compound	space group	system	theory	remark	energy relative to the Pm ordering with 57% unlike pairs [meV atom⁻¹]
CdKFBrCl	Cm	-	DFT-r2SCAN	-	-1.761
CuSrBaAsO	Pm	Pm order with 64% unlike pairs	SevenNet-0+D3(BJ) (machine-learned potential)	doubtful: a label or description may not fit the structure that was computed	11.03